DFT results

Formula	Case	Functional	Remark	Result
clean MgO(100) surface	one impact of a neutral 50 eV Ar atom, along the surface normal, projectile path 0.62 Å from O and 1.48 Å from Mg, each at the top of the surface, 0 K slab, depths from the highest atom of the host, negative above it	r2SCAN molecular dynamics	one trajectory, not a mean	distance from the projectile to the nearest atom at 0.8 fs 3.82 Å; distance from the projectile to the nearest atom at 5 fs 3.18 Å; distance from the projectile to the nearest atom at 9.2 fs 2.55 Å; distance from the projectile to the nearest atom at 13.4 fs 1.95 Å; distance from the projectile to the nearest atom at 18 fs 1.51 Å; distance from the projectile to the nearest atom at 20.1 fs 1.45 Å
clean Mo(110) surface	one impact of a neutral 35 eV Ar atom, at normal incidence, aiming point 0.1 Å from the highest Mo atom, line of incidence 0.10 Å from surface Mo and 1.47 Å from Mo at a depth of 2.1 Å, substrate at 0 K, depths relative to the highest substrate atom, positive into the substrate	r2SCAN molecular dynamics	one trajectory, not a mean	distance from the projectile to the nearest atom at 1 fs 4.17 Å; distance from the projectile to the nearest atom at 6 fs 3.52 Å; distance from the projectile to the nearest atom at 11 fs 2.87 Å; distance from the projectile to the nearest atom at 16 fs 2.22 Å; distance from the projectile to the nearest atom at 21.4 fs 1.60 Å; distance from the projectile to the nearest atom at 25.2 fs 1.43 Å
one-layer-thick 2D WSe2	one impact of a neutral 25 eV Xe atom, at normal incidence onto a 0 K slab, trajectory passing 0.51 Å from Se at the top and 1.48 Å from W 1.7 Å lower, depths measured from the host's highest atom, positive downward, negative above	r2SCAN molecular dynamics	one trajectory, not a mean	distance from the projectile to the nearest atom at 75.3 fs 2.62 Å; distance from the projectile to the nearest atom at 119.7 fs 2.93 Å; distance from the projectile to the nearest atom at 161.7 fs 3.29 Å; distance from the projectile to the nearest atom at 203.7 fs 3.87 Å; distance from the projectile to the nearest atom at 239.7 fs 4.55 Å
clean Si(100)-p(2×2) asymmetric-dimer surface after addition of 13.5 F/nm²	one impact of a neutral 35 eV Ar atom, incident normal to the surface, aimed at a point 0.1 Å from the highest Si atom, on a line 1.30 Å from F 0.8 Å above the top and 1.50 Å from F 0.6 Å above the top, slab at 0 K, depths below the host's highest atom, with negative values above it	r2SCAN molecular dynamics	one trajectory, not a mean	distance from the projectile to the nearest atom at 53 fs 2.68 Å; distance from the projectile to the nearest atom at 73.4 fs 2.53 Å; distance from the projectile to the nearest atom at 92.7 fs 2.84 Å; distance from the projectile to the nearest atom at 111.5 fs 3.32 Å
bare TiN(100)	one impact of a neutral 5 eV O atom, incident along the normal, aimed at a point 0.1 Å from the highest Ti atom, on a line that passes 0.10 Å from Ti 0.2 Å below the top and 0.10 Å from N 2.2 Å below the top, slab at 0 K, depths below the host's highest atom, negative above it	r2SCAN molecular dynamics	one trajectory, not a mean	distance from the projectile to the nearest atom at 1.1 fs 3.19 Å; distance from the projectile to the nearest atom at 8.7 fs 2.53 Å; distance from the projectile to the nearest atom at 15.4 fs 1.83 Å; distance from the projectile to the nearest atom at 22.5 fs 1.20 Å; distance from the projectile to the nearest atom at 25.3 fs 1.38 Å; distance from the projectile to the nearest atom at 33.6 fs 2.31 Å
clean Cu(111) surface	one impact of a neutral 5 eV F atom, θ = 0° from the surface normal, impact parameters b1 = 0.71 Å and b2 = 1.90 Å (both top-layer Cu), T_slab = 0 K, depth = 0 at the topmost host atom, negative above	r2SCAN molecular dynamics	one trajectory, not a mean	distance from the projectile to the nearest atom at 44.3 fs 1.92 Å; distance from the projectile to the nearest atom at 53.5 fs 2.26 Å; distance from the projectile to the nearest atom at 159.4 fs 2.31 Å; distance from the projectile to the nearest atom at 336.9 fs 1.82 Å; distance from the projectile to the nearest atom at 482.2 fs 2.08 Å; distance from the projectile to the nearest atom at 686.2 fs 2.06 Å
rearranged form of amorphous Si3N4 with F and NH	one impact of a neutral 25 eV He atom, incident along the normal, on a line that passes 1.77 Å from H 0.7 Å above the top and 1.30 Å from N at the top, slab at 0 K, depths below the host's highest atom, negative above it	r2SCAN molecular dynamics	one trajectory, not a mean; a learned potential made the glass	distance from the projectile to the nearest atom at 0.4 fs 2.80 Å; distance from the projectile to the nearest atom at 2.2 fs 2.33 Å; distance from the projectile to the nearest atom at 4.1 fs 1.97 Å; distance from the projectile to the nearest atom at 6 fs 1.58 Å; distance from the projectile to the nearest atom at 8.1 fs 1.42 Å; distance from the projectile to the nearest atom at 10.3 fs 1.17 Å
bare amorphous Al2O3	one impact of a neutral 5 eV H atom, incident along the normal, on a line that passes 0.79 Å from O 0.6 Å below the top and 0.88 Å from Al 1.2 Å below the top, slab at 0 K, depths below the host's highest atom, negative above it	r2SCAN molecular dynamics	one trajectory, not a mean; a learned potential made the glass	distance from the projectile to the nearest atom at 12.9 fs 1.36 Å; distance from the projectile to the nearest atom at 15.3 fs 1.92 Å; distance from the projectile to the nearest atom at 17.7 fs 2.18 Å; distance from the projectile to the nearest atom at 20 fs 2.42 Å; distance from the projectile to the nearest atom at 22.3 fs 2.78 Å